Nb4Li3 (space group P6/mmm) was studied in MACE-MPA-0 (machine-learned potential) (remark: doubtful: the cell is unstable against strain in DFT), where its incompressibility equals 82 GPa.

Cd5SnS5Te (space group P3m1) was studied in PBEsol, where its incompressibility equals 71 GPa.

Within PBEsol, rhombohedral MgAgI3 (space group R-3, No. 148) is found to have an incompressibility of 14 GPa.

Within EAM (force field), orthorhombic W5Pt (space group Cmmm, No. 65) (remark: doubtful: it relaxed to a cell whose proportions differ from the given one's by over 8%) is found to have an incompressibility of 273 GPa.